First-principles data

Within HSE06+D3, triclinic C16H10ZnN4O2 (space group P-1, no. 2) is found to have a ρ_calc of 1.788 g/cc, an average distance from each atom to its closest neighbor of 1.195 Å, an a-axis lattice constant of 3.866 Å, a b lattice parameter of 8.418 Å, a lattice parameter c of 10.43 Å and a mean bond length between the Zn site and its 2 nearest neighbours of 1.943 Å.

Within GGA-PBEsol, tetragonal MnPd2Pt (space group P4/mmm, no. 123) is found to have a ρ_calc of 13.44 g/cc, an average distance from each atom to its closest neighbor of 2.718 Å, an a-axis lattice constant of 3.843 Å, a lattice parameter c of 3.871 Å and a mean bond length between the Pd site and its 12 nearest neighbours of 2.724 Å.

Within r²SCAN, monoclinic Mo3Nb (space group P21/m, no. 11) is found to have a ρ_calc of 9.538 g/cc, an average distance from each atom to its closest neighbor of 2.636 Å, an a-axis lattice constant of 5.280 Å, a b lattice parameter of 2.645 Å, a lattice parameter c of 9.495 Å and a β (conventional cell) of 90.37 degrees.

Within rev-vdW-DF2, monoclinic N2O2Se3 (space group C2/c, no. 15) is found to have a ρ_calc of 3.914 g/cc, an average distance from each atom to its closest neighbor of 1.722 Å, an a-axis lattice constant of 18.27 Å, a b lattice parameter of 4.482 Å, a lattice parameter c of 6.158 Å and a β (conventional cell) of 91.89 degrees.

Within GGA-PBEsol, Sr3As2 (space group Immm) is found to have a ρ_calc of 3.513 g/cc, an average distance from each atom to its closest neighbor of 3.083 Å, an a-axis lattice constant of 4.554 Å, a b lattice parameter of 5.973 Å, a lattice parameter c of 14.35 Å and a shortest interatomic distance involving Sr of 3.073 Å.

Within r²SCAN, rhombohedral B4Zr5 (space group R-3m, no. 166) is found to have a ρ_calc of 5.722 g/cc, an average distance from each atom to its closest neighbor of 2.410 Å, an a-axis lattice constant of 3.488 Å, a lattice parameter c of 41.26 Å and a mean bond length between the B site and its 6 nearest neighbours of 2.443 Å.

rhombohedral CaO8Pd4 (space group R-3m, no. 166) was studied in r²SCAN, where its ρ_calc equals 5.365 g/cc, its average distance from each atom to its closest neighbor equals 2.066 Å, its a-axis lattice constant equals 6.189 Å, its lattice parameter c equals 16.62 Å and its mean bond length between the Pd site and its 6 nearest neighbours equals 2.064 Å.

SC16 gallium(III) arsenide (+1% uniaxial strain parallel to [110]) was studied in r²SCAN, where its ρ_calc equals 5.662 g/cc, its average distance from each atom to its closest neighbor equals 2.415 Å, its shortest As–X distance (X in the first shell) equals 2.413 Å, its distance from arsenic to the furthest atom in its first coordination sphere equals 2.528 Å and its strain averaged over the two transverse directions equals -0.201 %. In the lab, unstrained GaAs (F-43m) shows a density of 5.32 g/cm³ (semi-insulating).

rhombohedral AuBiS2 (space group R-3m, no. 166) was studied in r²SCAN, where its ρ_calc equals 8.981 g/cc, its average distance from each atom to its closest neighbor equals 2.767 Å, its a-axis lattice constant equals 4.050 Å, its lattice parameter c equals 18.35 Å and its mean bond length between the Au site and its 6 nearest neighbours equals 2.738 Å.

Within r²SCAN, tetragonal MoSnTi2 (space group P42/mmc, no. 131) is found to have a ρ_calc of 7.497 g/cc, an average distance from each atom to its closest neighbor of 2.645 Å, an a-axis lattice constant of 5.153 Å, a lattice parameter c of 5.178 Å and a mean bond length between the Mo site and its 14 nearest neighbours of 2.996 Å.

Within r²SCAN+D3(BJ), monoclinic Pt2Sn2TaTe10 (space group C2/m, no. 12) is found to have a ρ_calc of 8.188 g/cc, an average distance from each atom to its closest neighbor of 2.790 Å, an a-axis lattice constant of 35.20 Å, a b lattice parameter of 4.034 Å, a lattice parameter c of 5.958 Å and a β (conventional cell) of 91.81 degrees.

Within GGA-PBEsol, rhombohedral F6KU (space group R-3, no. 148) is found to have a ρ_calc of 4.950 g/cc, an average distance from each atom to its closest neighbor of 2.171 Å, an a-axis lattice constant of 7.603 Å, a lattice parameter c of 7.861 Å and a mean bond length between the K site and its 12 nearest neighbours of 2.992 Å.

Within GGA-PBEsol, tetragonal AuCrRh6 (space group P4/mmm, no. 123) is found to have a ρ_calc of 13.18 g/cc, an average distance from each atom to its closest neighbor of 2.622 Å, an a-axis lattice constant of 3.783 Å, a lattice parameter c of 7.624 Å and a mean bond length between the Au site and its 12 nearest neighbours of 2.737 Å.

Within r²SCAN, hexagonal Cl3CsTa (space group P63/mmc, no. 194) (remark: doubtful: the cells may be in different spin or electronic states, so their differences needn't come from the stated change) is found to have a ρ_calc of 5.040 g/cc, an average distance from each atom to its closest neighbor of 2.762 Å, an a-axis lattice constant of 7.785 Å and a lattice parameter c of 5.274 Å.

Within r²SCAN, rhombohedral C3N2NbSi4 (space group R-3m, no. 166) is found to have a ρ_calc of 4.964 g/cc, an average distance from each atom to its closest neighbor of 1.963 Å, an a-axis lattice constant of 2.883 Å, a lattice parameter c of 37.56 Å and a mean bond length between the Si site and its 6 nearest neighbours of 2.032 Å.

Within r²SCAN, FeIn3 (space group P42/mnm) is found to have a ρ_calc of 7.966 g/cc, an average distance from each atom to its closest neighbor of 2.607 Å, an a-axis lattice constant of 6.825 Å, a lattice parameter c of 7.165 Å and an average distance from the In site to the atoms in its nearest-neighbour shell of 2.661 Å.